Computed values

According to r2SCAN, the Mössbauer signal from 193Ir nuclei in AgIr$_{2}$La$_{5}$ (space group I4/mcm, no. 140) has an Ir quadrupole splitting of 1.16 mm/s, a V$_{zz}$ at the Ir nucleus of 6.52 ×10²¹ V/m² and an EFG asymmetry parameter η at the Ir site of 0.98.

According to r2SCAN, the Mössbauer signal from 197Au nuclei in Zn$_{8}$AuCu$_{4}$ (space group I4/mmm, no. 139) has an Au quadrupole splitting of -0.15 mm/s, a V$_{zz}$ at the Au nucleus of -1.38 ×10²¹ V/m² and an EFG asymmetry parameter η at the Au site of 0.00.

According to r2SCAN, the 197Au Mössbauer spectrum of Ca8RhAu2 (space group C2/m) has an Au quadrupole splitting of 0.86 mm/s, a V$_{zz}$ at the Au nucleus of 7.43 ×10²¹ V/m² and an EFG asymmetry parameter η at the Au site of 0.77.

At the r2SCAN level, the Mössbauer signal from 197Au nuclei in Au$_{2}$CuSr$_{2}$ (space group Immm, no. 71) shows an Au quadrupole splitting of 2.78 mm/s, a V$_{zz}$ at the Au nucleus of 26.1 ×10²¹ V/m² and an EFG asymmetry parameter η at the Au site of 0.15.

At the r2SCAN level, the Mössbauer signal from 197Au nuclei in InAuAg$_{6}$ (space group P4/mmm, no. 123) shows an Au quadrupole splitting of 0.18 mm/s, a V$_{zz}$ at the Au nucleus of 1.67 ×10²¹ V/m² and an EFG asymmetry parameter η at the Au site of 0.00.

At the r2SCAN level, the Mössbauer signal from 193Ir nuclei in IrCoMnW (space group Pmmm, no. 47) shows an Ir quadrupole splitting of 1.36 mm/s, a V$_{zz}$ at the Ir nucleus of 8.16 ×10²¹ V/m² and an EFG asymmetry parameter η at the Ir site of 0.72.

At the r2SCAN level, the Mössbauer signal from 197Au nuclei in In$_{2}$Au$_{4}$La (space group I4/mmm, no. 139) shows an Au quadrupole splitting of 0.23 mm/s, a V$_{zz}$ at the Au nucleus of 2.20 ×10²¹ V/m² and an EFG asymmetry parameter η at the Au site of 0.14.

At the r2SCAN level, the Mössbauer signal from 197Au nuclei in Al$_{3}$AuNb$_{12}$ (space group Pmmm, no. 47) shows an Au quadrupole splitting of 0.53 mm/s, a V$_{zz}$ at the Au nucleus of 4.87 ×10²¹ V/m² and an EFG asymmetry parameter η at the Au site of 0.42.